{"formula": "bond scission AlH(CH3)2* → Al(CH3)2* + H* on Al/Ni-terminated NiAl(110) bearing 2.4 coadsorbed dimethylaminopropoxide (dmap) per nm²", "case": "1.64 nm² cell, dmap: 1-dimethylamino-2-propoxide", "xc": "harmonic transition-state theory on optB88-vdW//rev-vdW-DF2", "remark": "the same calculation in rev-vdW-DF2 missed its lab check on clean surfaces' barriers; the layer rearranges into a higher form than its reference, and a lower one may exist; an adsorbed state may be short-lived; the layer has a lower arrangement that the search missed; only an estimate, as no saddle converged", "lg(k_fwd/s⁻¹) at 200 °C": 12.9, "lg(k_fwd/s⁻¹) at 300 °C": 12.8, "lg(k_fwd/s⁻¹) at 400 °C": 12.7}
{"formula": "ZrHfO4", "sg": "Pc", "case": "O monovacancy next to H at an interstitial site, 2Hf+2Zr-coordinated O site (mean 2.19 Å), net spin polarization 1 μB in the 0 charge state and 0 μB in the -1 charge state, 0 state taken in its metastable configuration", "xc": "r2SCAN", "remark": "one charge is never the lowest (negative U); one vibration describes it poorly; the host also self-traps holes; such values missed their lab check", "emission FWHM at 0 K for hole capture in charge state -1 [eV]": 0.49}
{"formula": "OSG (SiCOH) with a Si-CH2-Si to Si-O-Si ratio of 1:3 (Si32C16O48H32 cell)", "case": "reaction Si-C + CH3OH → Si-OCH3 + H-C of one molecule with one Si-C bond, one representative site, d(Si–C) = 1.86 Å, attacked Si bound to 2 O + 2 C, leaving C to 2 H + 2 Si, ∠Si–C–X = 108°, 110°, 118°", "xc": "r2SCAN+rVV10", "remark": "barely checked against measurements; the glass is a bond-switching model; probably about 0.2 eV too low, to judge by coupled cluster on molecules", "relative TS energy ΔE_TS (w.r.t. the gas-phase reactant and guest-free glass) [eV]": 1.73, "activation energy E_a from the lowest-energy pre-reaction state at the bond [eV]": 2.35}
{"formula": "(111) face of bare nickel", "case": "ordered monolayer of the thiol C11H25NS (R-SH → RS* + ½ H2, R = 11-aminoundecyl)", "xc": "rev-vdW-DF2", "remark": "not checked against measurements; a small difference, which magnifies errors", "ΔE per added molecule (3.85 → 4.81 molecules/nm², ΔE < 0 favorable) [eV]": -2.5, "ΔE per added molecule (4.81 → 5.50 molecules/nm², ΔE < 0 favorable) [eV]": -3.1}
{"formula": "amorphous HfO2 on amorphous InGaZnO4", "case": "Ga atom (bonded to 3 O at 1.91 to 2.00 Å and 1 In at 2.96 Å; 1.6 Å from the defect's centre; 6.6 Å into the amorphous InGaZnO4 from the other interface) at an O vacancy (charge 0; 6.5 Å into the amorphous InGaZnO4 from the interface) in a stack", "xc": "PBEsol ΔSCF on HSE06 geometries", "remark": "atoms' shifts narrowly missed their lab check; one small model of the interface", "Ga 2p core-level shift relative to the same atom in the defect-free structure [eV]": -0.42, "contribution of initial-state effects to the gallium 2p XPS shift compared with the same atom without the defect [eV]": 0.28, "screening part of the defect-induced Ga 2p core-level shift (same atom, with vs. without the defect) [eV]": -0.70}
{"formula": "rutile (TiO2)", "case": "Au replacing Ti, total magnetization (μB): 1 for q = -2, 0 for q = -3, metastable minimum for q = -2", "xc": "HISS", "remark": "depends on the cell's size; a lower state was found; this method missed its lab check", "ε(3-/2-) − E_v [eV]": 3.27, "E_c − ε(3-/2-) [eV]": 0.88}
{"formula": "H/Si(100)-(2×1) at 1 ML coverage (one H on each dimerized Si)", "case": "band of the skeletal bend at C bonded to two C and O (mixed with the rock of CH3 bonded to C; C-C stretch of CH bonded to two C; the highest in wavenumber of 4 such; 2 modes per cell) at the reacting site after the step Si-H* + Ir(acac)3 → Si-Ir(acac)2* + Hacac, lateral cell size 1.2 nm²", "xc": "rev-vdW-DF2", "remark": "not checked against measurements; the product may have lower forms", "IR intensity per cell with the field normal to the surface [km/mol]": 0.1}
{"formula": "the reaction N2H4* → 2 NH2* on Ir(211) precovered with 9.1 NH per nm²", "case": "1.09 nm² cell", "xc": "r2SCAN+rVV10//rev-vdW-DF2", "remark": "the same calculation in rev-vdW-DF2 missed its lab check on clean surfaces' barriers; the layer rearranges into a higher form than its reference, and a lower one may exist; the barrier may be too high, as the path starts above the reactants' lowest state; the saddle has no imaginary mode on a rigid slab; the barrier may be too low, as DFT didn't follow the whole path", "reverse barrier height, E_b,rev, from products at infinite separation on the surface [eV]": 2.28}
{"formula": "bismuth at the [1-10] tilt Σ3 (111) symmetric coincidence-site-lattice grain boundary in BCC Mo", "case": "1 solute atom per 0.69 nm²", "xc": "PBEsol", "remark": "the same calculation in r2SCAN missed its lab check", "solute segregation energy to the lowest-energy site from a substitutional site in bulk Mo (negative if bound) [eV]": -1.58}
{"formula": "amorphous In-Ga-Zn oxide (In:Ga:Zn = 1:3:2)", "case": "In atom (bonded to 6 O; to 5 O without the defect; 2.98 Å from the defect) at an O vacancy (charge +2; the missing O was bonded to 2 In and 1 Ga; nearest metals In at 2.2 Å, Ga at 2.8 Å, In at 3.0 Å, Zn at 3.2 Å and Ga at 3.3 Å)", "xc": "HSE06 on r2SCAN geometries", "remark": "such values missed their lab check, which had only other elements; a learned potential made the glass", "nuclear quadrupole interaction constant C_Q(¹¹⁵In) [MHz]": 348}
{"formula": "amorphous Ga-Zn-O with Ga:Zn = 1:5", "case": "Zn atom (bonded to 4 O; 2.46 Å from the defect) at interstitial H (charge +1; as a hydroxyl; nearest metals Zn at 2.5 Å, Ga at 2.5 Å, Zn at 2.5 Å, Zn at 2.6 Å and Zn at 2.7 Å)", "xc": "r2SCAN", "remark": "not checked against measurements; a learned potential made the glass; without the cell's charged background, about 0.2 eV higher per unit of positive charge; with the core hole its sign may differ", "initial-state Zn 1s core-level shift (CLS) from the mean Zn binding energy in the defect-free film [eV]": -0.05, "initial-state Zn 1s core-level shift (CLS) from the same atom's binding energy in the pristine structure [eV]": 0.22}
{"formula": "Sc single atom + V_S(top) in free-standing 1T-PtS2 monolayer", "xc": "HSE06+rVV10 on r2SCAN+rVV10 geometries", "remark": "the same calculation in r2SCAN+rVV10 missed its lab check; at its deepest site the atom has taken the place of one Pt, which it pushed off; a lower state that displaces an atom of the sheet isn't counted", "E_sheet + E_free atom − E_sheet+atom at the most stable site [eV]": 5.96, "lowest-energy-site energy with respect to an adatom on the pristine monolayer [eV]": -1.54}